First-principles data

formula & symmetry & case & theory & calculated smallest direct gap [eV] \\
\hline
HgF2 & Pnma & +2% uniaxial strain along [100] & DFT (PBEsol) & 0.647 \\
orthorhombic BeN$_{2}$Si & - & at 5 GPa & HLE17 & 6.549 \\